{"compound": "amorphous Si3N4 film surface with NH2 and NH site densities of 4.3 and 4.3 nm⁻², respectively", "system": "reaction N-H* + Hf(NEtMe)4 → N-Hf(NEtMe)3* + HNEtMe (Hf(NEtMe)4 = tetrakis(ethylmethylamido)hafnium) at a full inhibitor layer of butanal (bound by butanal → C4H8O*; 0.9 per nm²), supercell area 1.16 nm², p_gas = 10 Pa", "method": "transition-state theory on optB88-vdW//r²SCAN+rVV10", "remark": "not checked against measurements; its edge-sharing tetrahedra may be unusually reactive; one patch of a glass that a learned potential made; the slab has a lower form; with estimated vibrations", "log10 k_r (reverse reaction, k_r in s⁻¹) at 250 °C": 7.9, "log10 γ (γ = reaction probability per collision) at 250 °C": -0.4}
{"compound": "pristine Ru(0001)", "system": "reaction HfCl4 → HfCl3* + Cl* at a full inhibitor layer of 2,2,6,6-tetramethyl-3,5-heptanedione (enol) (bound by Hthd → C11H19O2* + ½ H2; 1.9 per nm²), supercell area 1.57 nm², p_gas = 10 Pa", "method": "transition-state theory on optB88-vdW//r²SCAN+rVV10", "remark": "not checked against measurements; a higher saddle may lie on the way; other bonds change too; the inhibitors move aside, over an unknown barrier; with estimated vibrations", "log10 k_r (reverse reaction, k_r in s⁻¹) at 250 °C": 5.2, "log10 γ (γ = reaction probability per collision) at 250 °C": 0.0}